[r2SCAN] BaAl3Ge (I4mm): volume = 23.1 Å^3/atom
[r²SCAN, from the Fermi surface] Sc2ReC2N (P6_3/mmc, hexagonal): mean plasma energy ħω_p = 1.77 eV
[r2SCAN] Rb6HCl3 (P3m1, trigonal): optical transmission window width above the lowest-energy plasmon = 3.09 eV, energy width of the hyperbolic regime = 0.30 eV, C* value in CIELAB colour space = 46, L* colour parameter = 19, a* (+ red, − green) = 42, b* color value (+ yellow, − blue) = 18
[r2SCAN] Cs4MgC16 (P-3m1, trigonal): optical transmission window width above the lowest-energy plasmon = 0.00 eV, energy width of the hyperbolic regime = 0.00 eV, C* value in CIELAB colour space = 6, L* colour parameter = 54, a* (+ red, − green) = 5, b* color value (+ yellow, − blue) = -4
[r2SCAN] Y3Th2Si3 (P63/mcm): D_calc = 6.51 g/cm³, atomization energy per atom = 5.44 eV/atom, DOS at the Fermi level = 0.724 per eV per atom
[r2SCAN] NaPt4In4 (R-3m, rhombohedral): volume = 19.0 Å^3/atom
[PBE] YbAg3 (I4/mmm): D_calc = 9.91 g/cm³, decomposition energy ΔE_d (compound minus competing phases) = 53 meV per atom, atomization energy per atom = 2.52 eV/atom, DOS at the Fermi level = 0.84 per eV per atom
[r2SCAN] LaO (P4/nmm, tetragonal): bulk resistivity at room temperature = 32.0 micro-ohm cm [expt.: LaO (NaCl type, Fm-3m): resistivity 270 μΩ cm (300 K)]
[r²SCAN+rVV10] YBiTe3 (R3m, rhombohedral): average electron effective mass = 0.82 m_0
[PBEsol] Pd2HgH2 (I4/mmm): D_calc = 12.54 g/cm³, DOS at the Fermi level = 0.20 per eV per atom
[r2SCAN] antiperovskite Y3TlC: total magnetic moment per atom = 0.00 μB/atom
[HSE06] chalcopyrite NaPN2 (I-42d): theoretical smallest direct gap = 6.36 eV
[r2SCAN] KSc2AsS2 (P-3m1, trigonal): ΔH_f = -1.88 eV/atom
[r2SCAN] Rb2Se (Pnma, orthorhombic), temperature: 300: four-phonon scattering fraction for heat-carrying modes at 300 K from the Boltzmann transport equation with r2SCAN = 21 %, phonon mean free path at 50% cumulative lattice thermal conductivity at 300 K (BTE, r2SCAN) = 3.7 nm
[HSE06] Hg(OH)F (P2_12_12_1, orthorhombic): theoretical smallest direct gap = 3.08 eV
[r²SCAN+rVV10] Li2Si4O9 (P2): D_calc = 2.11 g/cm³, decomposition energy ΔE_d (compound minus competing phases) = 44 meV per atom, atomization energy per atom = 6.11 eV/atom